DFT results

Mg$_2$Rh$_3$Al$_9$ (C2/c) was studied in r2SCAN, where its density of states at the Fermi level equals 0.32 per eV per atom. Within r2SCAN, Zr2Fe5B4 (Fmmm) is found to have a density of states at the Fermi level of 0.44 per eV per atom. Within r2SCAN, AgAu$_{12}$In$_6$ (P$\bar{1}$) is found to have a density of states at the Fermi level of 0.33 per eV per atom. Within r2SCAN, HfRuPdGa (I$\bar{4}$m2) is found to have a density of states at the Fermi level of 0.24 per eV per atom. La2Ni6GaSi (C2/m) was studied in r2SCAN, where its density of states at the Fermi level equals 0.66 per eV per atom. Within r2SCAN, LaAgBiO (P4/nmm) is found to have a density of states at the Fermi level of 0.24 per eV per atom. BaGe$_3$ (I4/mmm) was studied in r2SCAN, where its density of states at the Fermi level equals 0.39 per eV per atom. Within r²SCAN+rVV10, YPuBr5 (P21/m) is found to have a density of states at the Fermi level of 0.13 per eV per atom. YMgZnAl (F$\bar{4}$3m) was studied in r2SCAN, where its density of states at the Fermi level equals 0.23 per eV per atom. Within r2SCAN, Mn$_3$Fe (Cmcm) is found to have a density of states at the Fermi level of 0.63 per eV per atom. Sc$_2$HfRu$_3$Ge$_3$ (Amm2) was studied in r2SCAN, where its density of states at the Fermi level equals 0.37 per eV per atom. Within r2SCAN, Nb2Fe3Pt4 (C2/m) is found to have a density of states at the Fermi level of 0.60 per eV per atom. Within r2SCAN, Y3Ir7Zn2 (R-3m) is found to have a density of states at the Fermi level of 0.64 per eV per atom. Within r²SCAN+U, TlCu$_2$ZrF$_8$ (C2/m) is found to have a density of states at the Fermi level of 0.39 per eV per atom. Within r2SCAN, Ba$_2$Ni$_2$Ga$_3$ (C2/m) is found to have a density of states at the Fermi level of 0.58 per eV per atom. Pd$_3$S$_2$ (C2/c) was studied in r2SCAN, where its density of states at the Fermi level equals 0.45 per eV per atom.